PBEsol gives orthorhombic SnSi₅ (space group Imm2, orthorhombic) (at 1.5 GPa) a wavenumber of the lowest-lying optical phonon at the Brillouin zone centre (negative if imaginary) of 80.13 cm^-1.